Simulation summary

With DD-r²SCAN, we obtain for a substitutional scandium impurity at the hafnium site (Sc(Hf)) in monoclinic hafnia (ground-state structure at each charge state q) (remark: not checked against measurements) a relaxation volume (charge -1, Fermi level at the valence band top) of 1.4 Å³, a relaxation volume (charge -1, Fermi level at the conduction band bottom) of 0.2 Å³, a slope of the formation energy with tensile biaxial strain in the (001) plane (charge -1, Fermi level at the valence band top) of -31 meV/% and a slope of the formation energy with tensile strain under uniaxial stress along [100] (charge -1, Fermi level at the valence band top) of -48 meV/%.
Calculations on the Σ3 (77-2)/(1 1 10)[1-10] asymmetric tilt grain boundary in bcc Ta with PBEsol with spin–orbit coupling + Landauer transport (remark: the same calculation in r2SCAN missed its lab check) yield a specific resistance of 0.589 fΩ m², a mean electron reflection probability (incident from the (77-2) grain) of 50.4 %, a mean electron reflection probability (incident from the (1 1 10) grain) of 51.9 % and a Landauer conductance per area of 0.8682 ×10¹⁵ S/m².
Calculations on gaseous RhCl2⁺ (quintet, cation of: rhodium dichloride) with ωB97M-V//ωB97X-D3(BJ) (remark: the singlet is spin-contaminated, so the true gap may differ much; a ground state's spin is unsure) yield an electronic energy of the singlet relative to the quintet of 0.18 eV.
Calculations on a substitutional molybdenum impurity at the yttrium site (Mo(Y)) in yttrium aluminum nitride YAl3N4 (Cm) (ordered alloy, under the most favorable growth conditions for the defect, Δμ_Mo = 0 eV and Δμ_Y = -2.6 eV relative to the elemental phases) with r²SCAN with HSE06 band edges (remark: the host itself is unstable; the chemical potentials are unsure; not checked against measurements) yield a formation energy with Fermi level at valence band top (charge +2) of -4.37 eV, a formation energy with Fermi level at valence band top (charge +1) of -2.34 eV, a formation energy with Fermi level at valence band top (charge 0) of 0.64 eV, a formation energy with Fermi level at valence band top (charge -1) of 4.49 eV, a formation energy with Fermi level at valence band top (charge -2) of 8.49 eV and a formation energy with Fermi level in mid gap of -0.66 eV.
With HSE06 on r²SCAN geometries, we obtain for an In atom (bonded to 5 O; 3.07 Å from the defect) at interstitial H (charge -1; as H on metal; nearest metals Ga at 1.8 Å, In at 1.9 Å, Ga at 2.8 Å, In at 3.1 Å and In at 3.3 Å) in amorphous In-Ga-Zn-O (In:Ga:Zn = 2:2:1) (remark: such values missed their lab check, which had only other elements; a learned potential made the glass; usually not the lowest form at this charge) a quadrupole coupling C_Q of ¹¹⁵In of -211 MHz.
With r²SCAN+rVV10, we obtain for acetone adsorbed on bare W(110) (coverage 0.88 per nm², intact) a deformation energy of the surface of 0.21 eV, a deformation energy of the adsorbate of 3.08 eV, an interaction energy of the deformed adsorbate and surface of -5.53 eV and a nonlocal dispersion term of the adsorption energy of -0.46 eV.
With optB88-vdW//r²SCAN+rVV10, we obtain for the reaction RuO4 → RuO3* + O* at a full inhibitor layer of thiophene (bound by thiophene → C4H3S* + ½ H2; 3.9 per nm²), less one molecule per cell, on clean (100)-oriented TiN surface (cell footprint 1.78 nm²) (remark: not checked against measurements; an unconfirmed saddle; its electronic state is in doubt; other bonds change too) a transition-state energy (relative to the separated reactants) of -5.43 eV and a shift of the transition-state energy by the inhibitor (inhibited less uninhibited surface, each at its best site) of 0.64 eV.
With HSE06, we obtain for interstitial O in a non-crystalline In-Ga-Zn mixed oxide (In:Ga:Zn = 4:1:1 by moles of metal) (site whose q = 0 optimized structure is a peroxide, cation distances 2.12 and 2.29 Å (both In) for one O, 2.07 Å (Ga), 2.17 Å (In) and 2.49 Å (In) for the other) (remark: a learned potential made the glass; not checked against measurements, and a related check on crystals missed; the RPA puts such levels lower in energy; one site in one model; includes a lasting rearrangement of the glass) a transition level below conduction band (0/-2) of 0.82 eV.
Calculations on the reaction [C5H9O2]* + HfCp(NMe2)3 → NMe2* + [C5H9O2]Hf(C5H5)(NMe2)2 (HfCp(NMe2)3 = (cyclopentadienyl)tris(dimethylamido)hafnium) at a full inhibitor layer of pivalic acid (bound by tBuCOOH + OH* → C5H9O2* + H2O; 2.8 per nm²), less one molecule per cell, on OH-terminated amorphous SiO2 (4.1 OH nm⁻²) (cell footprint 1.45 nm²) with r²SCAN+rVV10 (remark: not checked against measurements; from a constrained structure, not a true saddle; one patch of a glass that a learned potential made; the slab has a lower form) yield a transition-state energy (relative to the separated reactants) of 0.72 eV and an activation barrier (from the adsorbed state) of 1.73 eV.
Calculations on a 6-atom Pt cluster on the bare TaC(100) surface (unreacted on the surface) with RPBE (remark: the same calculation in r2SCAN+rVV10 missed its lab check) yield an energy of the heaped or upright form less the flat-lying form of -0.43 eV.
Calculations on AlCl3 adsorbed on a full inhibitor layer of (dimethylamino)trimethylsilane (bound by SiMe3(NMe2) → SiC5H14N* + ½ H2; 1.9 per nm²) on bare Ru(0001) surface (cell footprint 1.57 nm²) with r²SCAN+rVV10 (remark: the inhibitors move aside, over an unknown barrier) yield a shortest distance from the molecule's Al to an inhibitor's N of 1.99 Å, a height of the precursor's Al above the undisturbed layer's top heavy atom of 1.3 Å and a net Bader charge of the adsorbed molecule of -0.03 e.
With r²SCAN+rVV10, we obtain for AlMe2(OiPr) adsorbed on Mo(110), with half a layer of O in threefold hollows (2×1) (undissociated, 0.89 molecules/nm²) (remark: at best metastable, as a reacted form is lower in r2SCAN+rVV10) a net Bader charge on the adsorbate of 0.18 e and a work function change on adsorption of -0.59 eV.
With r²SCAN-D4/SMD//B3LYP-D4, we obtain for the aqueous oxidation of the Si-Si bond of Si(SiH3)(OH)2-SiH3 (a cluster model of silicon) by peracetic acid (3 further explicit waters, etchant at 1 mol/L, multistep oxidation) (remark: this method missed its lab check; the change with temperature is unreliable) a log10 of the Eyring rate per bond in s⁻¹ (80 °C, 1 mol/L of etchant) of 2.9.
Calculations on the indium monovacancy (V_In) in indium phosphide (InP) (1×10²⁰ cm⁻³ of defects in the -3 charge state, neglecting phonon-carrier scattering) with HSE06 (partly with r²SCAN force constants) + T-matrix and Boltzmann transport (remark: the same calculation in r2SCAN missed its lab check on dopants that give free carriers; the defect's scattering is probably a little low; the change in the bonds probably reaches beyond the atoms calculated; from a small supercell, whose images affect the defect strongly; a lower structure may have been missed; this charge state may not be the stable one) yield a lattice thermal conductivity at 300 K (free paths limited by boundaries to 20 nm) of 2.97 W/(m K), a lattice thermal conductivity at 300 K (free paths limited by boundaries to 100 nm) of 5.24 W/(m K) and a lattice thermal conductivity at 300 K (free paths limited by boundaries to 1000 nm) of 8.82 W/(m K).
With LDA, we obtain for vacancy-compensated Gd-doped Pca2₁ HfO2, Gd on 6.25% of cation sites and vacancies on 1.56% of O sites (stress-free, one Hf30Gd2O63 SQS, homogeneous ferroelectric reversal, oxygen shifting across the cation planes via the Pbcm phase) (remark: not checked against measurements) a switching barrier of 158.1 meV per formula unit, an energy of the reversed state relative to the start, with the dopants left in place of 3.3 meV per formula unit and a spontaneous polarization (half the charge switched along c) of 66.7 μC/cm².
With r²SCAN with half a core hole, we obtain for an O atom (neighbours Zn at 1.98 Å (which has 4 O), Zn at 2.03 Å (4 O), In at 2.18 Å (6 O), In at 2.23 Å (6 O)) in amorphous In-Ga-Zn oxide (In:Ga:Zn = 2:1:2) (defect-free, quenched sample 2, 1 eV broadening, energy scale calibrated to ZnO's measured peak) (remark: such values missed their lab check; a learned potential made the glass) an onset of the O K-edge absorption (where the cross-section reaches 0.25 Mb) of 531.65 eV, a centroid of the O K-edge absorption (over 528 to 548 eV) of 538.59 eV, a peak energy of the O K-edge absorption (1st of 2 peaks) of 534.0 eV and a peak energy of the O K-edge absorption (2nd of 2 peaks) of 537.2 eV.